We ran r²SCAN on an O atom (bonded to 1 Ga and 2 Zn; 2.89 Å from the defect) at an O vacancy (charge +2; the missing O was bonded to 2 Ga and 1 Zn; nearest metals Zn at 2.6 Å, Ga at 2.9 Å, Ga at 3.0 Å, Zn at 3.1 Å and Zn at 3.2 Å) in amorphous In-Ga-Zn-O (In:Ga:Zn = 1:1:2) (remark: such values missed their lab check; a learned potential made the glass; includes a lasting rearrangement of the glass; the sign means little, as η is near 1) and found that its ¹⁷O NMR quadrupolar coupling parameter C_Q is 5.27 MHz and its quadrupolar asymmetry parameter η_Q is 0.91. When an O atom (bonded to 3 Ga; to 2 Ga without the defect; 3.86 Å from the defect) at interstitial H (charge -1; as a hydroxyl; nearest metals Ga at 2.3 Å, Ga at 2.7 Å, Ga at 2.7 Å, Ga at 2.7 Å and In at 2.8 Å) in amorphous In-Ga oxide (In:Ga = 1:5) is calculated with r²SCAN (remark: such values missed their lab check; a learned potential made the glass; metals trap two of the electrons, and in HSE06 such forms are almost never as stable as charge +1; includes a lasting rearrangement of the glass), the ¹⁷O NMR quadrupolar coupling parameter C_Q is 4.85 MHz and the quadrupolar asymmetry parameter η_Q is 0.76. We ran HSE06 on r²SCAN geometries on an O atom (bonded to 2 Ga and 1 Zn; 3.56 Å from the defect) at an O vacancy (charge +2; the missing O was bonded to 2 Ga and 1 Zn; nearest metals Ga at 1.9 Å, Zn at 2.3 Å, Ga at 2.6 Å, Zn at 3.2 Å and Zn at 3.2 Å) in amorphous In-Ga-Zn oxide (In:Ga:Zn = 1:2:1) (remark: such values missed their lab check; a learned potential made the glass) and found that its ¹⁷O NMR quadrupolar coupling parameter C_Q is 5.44 MHz. When an O atom (bonded to 2 Ga and 1 Zn; 3.12 Å from the defect) at an O vacancy (charge +2; the missing O was bonded to 2 Ga and 2 Zn; nearest metals Ga at 2.2 Å, Zn at 2.4 Å, Zn at 2.5 Å, Ga at 2.6 Å and Ga at 3.2 Å) in amorphous Ga-Zn oxide (Ga:Zn = 1:1) is calculated with HSE06 on r²SCAN geometries (remark: such values missed their lab check; a learned potential made the glass; the sign means little, as η is near 1), the ¹⁷O NMR quadrupolar coupling parameter C_Q is 4.33 MHz.